At the LDA (VWN) level, ZrPdAl2 (space group Cmcm) shows a density of electronic states g(E) within roughly 0.2 eV on either side of the Fermi level of 0.441 states/eV per atom.

At the LDA level, TaAuPtNi (space group I-4m2, #119) shows a density of electronic states g(E) within roughly 0.2 eV on either side of the Fermi level of 0.708 states/eV per atom and a Fermi-surface average of vF of 2.706 10⁵ m/s.

At the HSE06 level, Mo2C (space group P-3m1, #164) shows a density of electronic states g(E) within roughly 0.2 eV on either side of the Fermi level of 0.374 states/eV per atom and a Fermi-surface average of vF of 7.840 10⁵ m/s.

According to r2SCAN, Y2HfTi3Ir4 (space group C222, #21) (-0.8% [100] uniaxial strain) has a density of electronic states g(E) within roughly 0.2 eV on either side of the Fermi level of 0.948 states/eV per atom, an energy relative to the unstrained structure of 0.636 meV atom⁻¹ and a uniaxial tensile stress (negative in compression) of -1.085 GPa.

According to vdW-DF-cx, InSbTe3 (space group R3m) (+1.5% shear strain between [1-100] and [0001]) has a density of electronic states g(E) within roughly 0.2 eV on either side of the Fermi level of 0.095 states/eV per atom.

According to SCAN+rVV10, BaPt4Cd (space group F-43m) (on the lattice of BaPt4In) has a density of electronic states g(E) within roughly 0.2 eV on either side of the Fermi level of 0.708 states/eV per atom.

At the r2SCAN+rVV10 level, PdWP2 (space group P6_3/mmc, #194) (at the lattice parameters of NiWP2) shows a density of electronic states g(E) within roughly 0.2 eV on either side of the Fermi level of 0.214 states/eV per atom.

At the PBEsol level, Sc2TiC2 (space group C2/c) shows a density of electronic states g(E) within roughly 0.2 eV on either side of the Fermi level of 0.615 states/eV per atom, a Hill-averaged shear modulus GH of 98.70 GPa, a VRH-averaged elastic modulus E of 236.8 GPa, a VRH Poisson's ratio of 0.200, a polycrystalline P-wave velocity of 8.287 km s⁻¹ and a vt (polycrystal) of 5.077 km s⁻¹.

According to PBEsol, HfNbCr4 (space group F-43m, #216) (+1.5% biaxial strain parallel to (110)) has a density of electronic states g(E) within roughly 0.2 eV on either side of the Fermi level of 0.648 states/eV per atom, an energy relative to the unstrained structure of 6.467 meV atom⁻¹ and an average in-plane stress (σxx + σyy)/2 (tensile > 0) of 4.813 GPa.

According to HSE06, VCu2 (space group Immm, #71) (at the lattice parameters of VNi2) has a density of electronic states g(E) within roughly 0.2 eV on either side of the Fermi level of 0.396 states/eV per atom and a Fermi-surface average of vF of 4.070 10⁵ m/s.

At the PBEsol+SOC level, Co5Al4Sn (space group P4/mmm) shows a density of electronic states g(E) within roughly 0.2 eV on either side of the Fermi level of 0.516 states/eV per atom.

At the PBEsol level, Hf2Zn3Ga (space group Pmm2, #25) shows a density of electronic states g(E) within roughly 0.2 eV on either side of the Fermi level of 0.452 states/eV per atom, a Hill-averaged shear modulus GH of 84.73 GPa, a VRH-averaged elastic modulus E of 207.9 GPa, a direction-averaged ωp of 3.849 eV, a ρ × λ (directional average) of 15.90 10⁻¹⁶ Ω m² and a VRH Poisson's ratio of 0.227.